## bare Ru(0001) versus amorphous SiO2 with 4.1 OH per nm², initial uptake of tricarbonyl(trimethylenemethane)ruthenium after the inhibitor C6H6 (100 Pa; a layer with a one-molecule gap in each cell wherever it stays), precursor at 10 Pa
transition-state theory on optB88-vdW//r2SCAN+rVV10 (no better than guessing on published processes) results
remark: r2SCAN+rVV10 missed its lab check on sticking probabilities; first steps on ideal surfaces, not a film's selectivity; one patch of a glass that a learned potential made; the reference surface relaxed to a lower form; the slab has a lower form; this approach missed its lab check on selectivity; uptake on Ru(0001) may be too high
base-10 logarithm of the uptake rate on Ru(0001) relative to SiO2 at 150 °C: 4.6